Calculated properties

## Zr4Mn3Fe3Co2 (P-6m2), compare: elements
LDA results
DFT-LDA bandgap E_g: 0.00 eV